DFT results

Calculations on Li substituting for Rh in Nb3Rh in Pm-3n (1 in 8) with DFT-PBEsol yield a density of states within about 0.4 eV of the Fermi level of 0.918 states/eV per atom. With r²SCAN+SOC, we obtain for a Ta-for-Ti substitution (Ta_Ti) in TiMo3 in Fm-3m (on 1 of 8 sublattice sites) a density of states within about 0.4 eV of the Fermi level of 0.758 states/eV per atom. Calculations on Cs2SeO3 in P-3m1 with SevenNet-l3i5 (machine-learned potential) yield a volume of 26.0 Å³/atom. Calculations on the (010) surface of ScTiGe4 in Amm2 (5.6 Å film) with DFT-PBEsol (remark: doubtful: the cell's symmetry or starting geometry may have kept it from a lower structure) yield a surface energy of 1.72 J/m2. With DFT-PBEsol, we obtain for a (010)-oriented CsRb2LaF6 surface in C2/m (d_slab = 14.0 Å) a computed smallest direct gap of 5.254 eV. Calculations on an Y-for-Cd substitution (Y_Cd) in CdSe in Fm-3m (on 1 of 16 sublattice sites) with DFT-HSE06 yield a density of states within about 0.4 eV of the Fermi level of 0.059 states/eV per atom. With DFT-r2SCAN, we obtain for Y4Ir3Au in P4/mmm an energy of formation of -0.91 eV/atom. With DFT-r2SCAN, we obtain for NpSi in Cmcm a density of states within about 0.2 eV of the Fermi level of 1.839 states/eV per atom. With DFT-r2SCAN, we obtain for a neutral Cd vacancy (site 2 of 2) in Cd3S2Se in Immm (30-atom cell) a mean outward shift of the defect site's first shell of neighbours of 0.130 Å and a largest shift of a host atom of 0.160 Å. With rev-vdW-DF2, we obtain for a (010)-oriented CuAl2Se3I surface in Cm (d_slab = 5.8 Å) a computed band gap of 0.34 eV. With DFT-PBEsol, we obtain for a Mn-for-Ni substitution (Mn_Ni) in LaPdNi3B in P6/mmm (on 1 of 18 sublattice sites) a substitution energy of 0.94 eV. Calculations on V12CuGe3 in Pmmm with GAM yield a density of states within about 0.4 eV of the Fermi level of 1.307 states/eV per atom.